r2SCAN ΔSCF on r2SCAN+rVV10 geometries run on hydroxylated m-HfO2(-111) with terminal and bridging OH coverages of 2.3 and 2.3 nm⁻², surface Hf atom (bonded to 7 O; 1.6 Å below the adsorbate-free surface's top heavy atom) beside intact adsorbed GeCl4, coverage 0.76 per nm² (remark: its lab check passed, but had no case like this; at best metastable, as a reacted form is lower; less sure for a transition metal in a compound) finished: ΔBE(Hf 4f7/2) vs. the substrate peak = 0.24 eV, Hf 4f7/2 initial-state shift vs. the substrate line = 0.11 eV, final-state contribution to the Hf 4f7/2 core-level shift relative to the substrate peak = 0.13 eV